* RhPoBr [C2/m]: PET-MAD-S 1.6+D3(BJ) (machine-learned potential) formation energy per atom -0.48 eV/atom
* potassium lithium copper chloride (KLiCu$_2$Cl$_4$) [I222, No. 23], (001) surface, t$_{film}$ = 12.0 Å: HSE ionization energy 6.33 eV
* silver gallium tin selenide (Ag$_2$GaSnSe$_4$) [I$\bar{4}$, No. 82], manganese substitutional on silver (Mn$_\text{Ag}$) (site 1 of 2), 1 in every 10 substituted: GGA-PBEsol ΔE$_{sub}$ -0.11 eV
* Ag2CuAl4 [Imm2], neutral Ag vacancy (next to 2 Ag, 9 Al and 1 Cu), 35-atom cell, from the pure elements: r²SCAN+D4 (remark: doubtful: it includes the strain energy of another functional's geometry) defect formation energy 0.63 eV
* angelellite (As$_2$Fe$_4$O$_{11}$), neutral oxygen vacancy (V$_\text{O}$) (site 2 of 6), periodic cell with 34 atoms: HSE (remark: not the ground state) largest displacement magnitude among host-lattice atoms 0.232 Å
* W-Pd compound WPd$_3$ [I4/mmm, No. 139], (100) surface, t$_{film}$ = 3.8 Å: HSE (remark: doubtful: it includes the strain energy of another functional's geometry) surface energy γ 1.90 J/m^2
* matlockite-type calcium hydride chloride, yttrium substitutional on calcium (Y$_\text{Ca}$), 1 in every 8 substituted: r²SCAN+D3(BJ) total spin moment per cell 1 μB, largest atomic spin magnetic moment 0.186 μB
* Pd-Au-In compound Pd$_6$Au$_5$In [Immm, No. 71]: r²SCAN+SOC computed E$_{gap}$ 0.00 eV
* Mg-Rh-Cu compound Mg$_4$Rh$_3$Cu [I4/mmm, No. 139], (100) surface, t$_{film}$ = 6.6 Å: r²SCAN+rVV10 work function φ 4.38 eV
* HfS$_3$Te$_3$Zr$_2$ [P1, No. 1], phosphorus substitutional on sulfur (P$_\text{S}$) (next to 2 Hf and 1 Zr), 1 in every 12 substituted: rev-vdW-DF2 density of states N(E) averaged over approximately E$_F$ ± 0.4 eV 0.221 states/eV per atom
* cobalt silicide (Co$_5$Si$_3$) [Cmmm, No. 65]: DFT-LDA (remark: doubtful) highest zone-center phonon frequency of the computed cell 484.9 1/cm
* palladium telluride (Pd$_2$Te$_3$) [R$\bar{3}$, No. 148], (11$\bar{2}$0) surface, t$_{film}$ = 10.6 Å: HSE (remark: doubtful: it includes the strain energy of another functional's geometry) surface energy γ 0.29 J/m^2
* Ca-Zn-Ga-Al compound Ca$_2$ZnGa$_4$Al$_3$ [P$\bar{4}$m2, No. 115], neutral gallium vacancy (V$_\text{Ga}$) (site 3 of 3), periodic cell with 30 atoms: r²SCAN+D3(BJ)-ATM density of states N(E) averaged over approximately E$_F$ ± 0.4 eV 0.254 states/eV per atom
* AuLaOS [P2$_1$, No. 4], nitrogen substitutional on oxygen (N$_\text{O}$) (site 2 of 2), 1 in every 8 substituted: HSE (remark: doubtful) ΔE$_{sub}$ 5.76 eV
* Mg7ZnO8 [Cm]: HSE lattice constant a 21.11 Å, b 3.279 Å, cell parameter along the c axis 5.672 Å
* zinc-blende mercury selenide, beryllium substitutional on mercury (Be$_\text{Hg}$), 1 in every 16 substituted: GGA-PBEsol computed gap between the highest occupied and lowest unoccupied levels 0.000 eV
* zirconium titanium molybdenum nitride (Zr$_3$TiMo$_2$N$_6$) [C2/m, No. 12], (100) surface, t$_{film}$ = 15.5 Å: r²SCAN+D3(BJ) density of states N(E) averaged over approximately E$_F$ ± 0.2 eV 0.648 states/eV per atom
* La-Ni-Al compound La$_3$NiAl$_5$ [P31m, No. 157], silicon substitutional on aluminum (Si$_\text{Al}$) (9-fold site), 1 in every 15 substituted: PBEsol+DMFT maximum PM-phase persistent d-shell moment 0.055 μB, highest instantaneous on-site magnetic moment of the d electrons 1.023 μB
* cadmium tin telluride (CdSn$_4$Te$_5$) [I4/mmm, No. 139], (100) surface, t$_{film}$ = 8.8 Å: GGA-PBEsol ionization energy 4.45 eV
* Ag-In-Bi compound Ag$_4$InBi [F$\bar{4}$3m, No. 216], aluminum substitutional on indium (Al$_\text{In}$), 1 in every 4 substituted: r²SCAN lattice constant a 7.942 Å, average distance from the impurity site to the 16 nearest atoms 3.276 Å, relative change in mean atomic volume -0.504 %
* FHfS$_2$Tl [P2$_1$/m, No. 11], neutral hafnium vacancy (V$_\text{Hf}$), periodic cell with 30 atoms: r²SCAN+SOC computed maximum bandgap in the neighbourhood of the Fermi energy 1.170 eV, computed gap between the highest occupied and lowest unoccupied levels 1.170 eV
* Ni-Sn compound Ni$_3$Sn$_2$ [C2/m, No. 12], arsenic substitutional on tin (As$_\text{Sn}$) (6-fold site), 1 in every 12 substituted: r²SCAN-L density of states N(E) averaged over approximately E$_F$ ± 0.4 eV 0.570 states/eV per atom
* C$_3$Lu$_2$N$_6$ [R32, No. 155]: PET-OMAD-S (machine-learned potential) G$_{Hill}$ 27.60 GPa, Hill Young's modulus E$_H$ 74.54 GPa, second-order elastic constant C$_{11}$ 84.76 GPa, second-order elastic constant C$_{12}$ 52.62 GPa, second-order elastic constant C$_{13}$ 75.58 GPa, second-order elastic constant C$_{33}$ 300.2 GPa
* Hf-Mo-Pd compound Hf$_2$MoPd [P4/mmm, No. 123], (110) surface, t$_{film}$ = 7.0 Å: PET-OMat-S (machine-learned potential) surface energy γ 1.90 J/m^2